DFT results

formula; space group; system; functional; result
WB4; Immm; -1.5% biaxial strain in the (001) plane; DFT (PBEsol); "longest distance from B to its first shell of neighbours 1.923 Å; strain normal to the (001) plane 0.335 %"
KB2C6; Amm2, #38; ε_[010] = +1.5%, uniaxial; DFT (PBE); "longest distance from B to its first shell of neighbours 1.541 Å; mean transverse strain -0.204 %"
RuB4; Pnnm, #58; ε_[100] = -1.2%, uniaxial; DFT (PBE); "longest distance from B to its first shell of neighbours 2.227 Å; mean transverse strain 0.393 %"
FeNiB; Ima2, #46; 16 GPa; DFT (PBEsol); "longest distance from B to its first shell of neighbours 2.108 Å; change in volume -5.312 %"
AlBP2; C2/m; at 8 GPa; rev-vdW-DF2; "longest distance from B to its first shell of neighbours 2.142 Å; change in volume -6.644 %"
FeB; Pnma, #62; -; DFT (PBEsol); longest distance from B to its first shell of neighbours 1.793 Å
Cr3AlB4; Pmmm, #47; ε_[010] = -1.5%, uniaxial; DFT (PBEsol); "longest distance from B to its first shell of neighbours 1.732 Å; mean transverse strain 0.344 %"
Mg3B2O6; Pnnm; -4.5% biaxial strain in the (010) plane; DFT (PBEsol); "longest distance from B to its first shell of neighbours 1.385 Å; strain normal to the (010) plane 3.142 %"
ScAlB2N4; Pm; -1% uniaxial strain along [001]; DFT (PBEsol); "longest distance from B to its first shell of neighbours 1.726 Å; mean transverse strain 0.347 %"
GaAl2B3N6; Cm; -0.75% uniaxial strain along [010]; PBE+D3(BJ); "longest distance from B to its first shell of neighbours 1.563 Å; mean transverse strain 0.085 %"
β-MoB; Cmcm, #63; 10 GPa; r2SCAN meta-GGA; "longest distance from B to its first shell of neighbours 1.830 Å; change in volume -2.876 %"
BAl3As4; Amm2, #38; -1.5% (100) biaxial strain; DFT (PBEsol); "longest distance from B to its first shell of neighbours 2.268 Å; strain normal to the (100) plane 1.001 %"
FeNiB2; Pmn21; -; DFT-LDA; longest distance from B to its first shell of neighbours 2.156 Å
Al3B5N8; C2, #5; -1.5% (100) biaxial strain; rev-vdW-DF2; "longest distance from B to its first shell of neighbours 1.544 Å; strain normal to the (100) plane 1.755 %"
Sc3BN4; Pm, #6; 6 GPa; DFT (PBEsol); "longest distance from B to its first shell of neighbours 1.521 Å; change in volume -4.468 %"
B2NP; Pmm2, #25; 0.5 GPa; PBE+D3(BJ); "longest distance from B to its first shell of neighbours 1.550 Å; change in volume -1.602 %"